Calculated properties

* Au2Zn2O5 in P-3m1: PBE+D3(BJ) density 9.516 g/cm³, mean distance to the nearest neighbour 2.146 Å, lattice constant a 3.278 Å, lattice constant c 11.34 Å, mean distance from the Zn site to its 6 nearest neighbours 2.207 Å
* InNi2Sb in Fm-3m: GGA-PBEsol (remark: without LO-TO splitting) highest zone-center phonon 153 cm⁻¹